Computed values

Crystal & Symmetry & Method & net magnetization [Bohr magnetons per atom] \\
\hline
BiInS3 & Pnma, no. 62 & r2SCAN+rVV10 & 0.00 \\
Cu2S & P43212 & B3LYP & 0.00 \\
CsTlCaO3 & Cmcm, no. 63 & r2SCAN0 & 0.00 \\
Ba2CuO2Br & R-3m, no. 166 & hybrid DFT (HSE06) & 0.00 \\
Ca5Te4Se & I-4m2 & HSEsol & 0.00 \\
LiCdCl3 & Pnma, no. 62 & r2SCAN+rVV10 & 0.00 \\
La4Pt2Bi & I-42d & r2SCAN+rVV10 & 0.00 \\
MgGeAs2 & I-42d, no. 122 & r2SCANh & 0.00 \\
HfW & Pm-3m, no. 221 & DFT (r2SCAN) & 0.00 \\
beta-WSi2 & - & DFT (PBEsol) & 0.00 \\
CaAl2O4 & P21, no. 4 & HSEsol & 0.00 \\
LuCuO2 & R-3m, no. 166 & DFT (r2SCAN) & 0.00 \\